First-principles data

## Ag₂Au₇Cu [Pm]
r2SCAN+SOC results
density of states N(E) averaged over approximately EF ± 0.4 eV: 0.269 states/eV per atom

## ScSb3S6 [P21/m]
HSE06+D3(BJ) results
calculated width of the largest electronic gap close to EF: 1.391 eV
calculated energy gap between occupied and unoccupied states: 1.391 eV

## GaAlSSe₂ [Cc], neutral Se vacancy (next to 2 Al and 1 Ga), relative to the pure elements, supercell of 30 atoms
DFT-LDA results
remark: doubtful: it includes the strain energy of another functional's geometry
formation energy: 3.23 eV

## V₄W₅ [I4/mmm], Ti incorporated on the vanadium sublattice, 25% Ti doping
HSE results
density of states N(E) averaged over approximately EF ± 0.4 eV: 0.690 states/eV per atom

## La3ScO6 [Amm2], (010) surface, 18.7 Å film
optPBE-vdW results
ionization potential: 4.96 eV

## Ga₃PAsSb [Cmc2₁]
r2SCAN+SOC results
directional harmonic mean hole mass ⟨1/mh*⟩⁻¹: 0.133 m_e

## TaSn₃S₂Se₆ [P3m1], neutral S on the Se site (site 5 of 6), relative to the pure elements, supercell of 36 atoms
SCAN+rVV10 results
remark: doubtful: it includes the strain energy of another functional's geometry
formation energy: -0.30 eV

## ScTeI [Pmmn]
HSE06+D3 results
unit-cell parameter a: 4.085 Å
lattice parameter b: 5.819 Å
lattice constant c: 8.763 Å
density: 4.774 g/cm3
mean nearest-neighbor separation: 2.892 Å
mean layer spacing: 8.763 Å

## MoB, (100) film, about 8 Å thick, with W for the outermost Mo
vdW-DF3-opt2 results
density of states N(E) averaged over approximately EF ± 0.2 eV: 0.605 states/eV per atom

## K4W2OCl10 [Fmmm], Br substituting for Cl (3-fold site), 1 in 20
DFT-LDA results
density of states N(E) averaged over approximately EF ± 0.4 eV: 0.609 states/eV per atom

## CoPdNi₄ [C2/m]
GGA-PBEsol results
net spin moment: 0.77 Bohr magnetons per atom

## BaAu₃Si [R3m], (112̄0)-oriented surface, 6.8 Å slab
r²SCAN results
mean nearest-neighbor separation: 2.579 Å

## NbCuSe₂ [P6₃mc], (112̄0)-oriented surface, 3.5 Å slab
HSE results
remark: doubtful: it includes the strain energy of another functional's geometry
E_surf: 0.90 J m⁻²

## SrLa₅Ag₆ [Cmmm]
SOGGA results
density of states N(E) averaged over approximately EF ± 0.4 eV: 0.997 states/eV per atom

## Co3In [Pm-3m]
PBEsol+DMFT results
largest local d moment surviving at long times in the paramagnet: 1.023 μB
highest instantaneous on-site magnetic moment of the d electrons: 1.629 μB
QP mass enhancement: 3.402

## TiSbTe [Immm]
GGA-PBEsol results
Debye temperature derived from elastic moduli: 327.6 K

## RhZnSn [F4̄3m], (1 1 0)-oriented surface, 6.4 Å slab
GGA-PBEsol results
remark: doubtful
density of states N(E) averaged over approximately EF ± 0.2 eV: 0.711 states/eV per atom

## RbTlC₂O₆ [R3̄], neutral Rb vacancy, supercell size: 40 atoms
GGA-PBEsol results
calculated width of the largest electronic gap close to EF: 1.808 eV
calculated energy gap between occupied and unoccupied states: 0.000 eV

## YAgSSe [R3̄m]
PET-MAD-S 1.6 (machine-learned potential) results
minimum optical phonon frequency ω_min at the Γ point (imaginary modes negative): 49.10 cm^-1

## ThAu2Si2 [I4/mmm]
PET-OMat-S (machine-learned potential) results
volume: 19.3 Å^3/atom

## LaYSeS [R3m], (11-20) surface, 12.1 Å film
DFT-LDA results
remark: doubtful: it includes the strain energy of another functional's geometry
E_surf: 1.17 J m⁻²

## MgZn2-type BaMg₂, neutral Mg vacancy (6-fold site), supercell size: 36 atoms
vdW-DF3-opt2 results
density of states N(E) averaged over approximately EF ± 0.4 eV: 0.878 states/eV per atom

## MgCd4Zn3S8 [Cm], neutral Zn-on-Cd antisite (site 3 of 4), 32-atom cell
SCAN0 results
calculated width of the largest electronic gap close to EF: 3.609 eV
calculated energy gap between occupied and unoccupied states: 3.609 eV

## Ca₃RhIn₃Ge₂ [P6̄2m], (101̄0)-oriented surface, 12.7 Å slab
MACE-MPA-0 (machine-learned potential) results
E_surf: 0.81 J m⁻²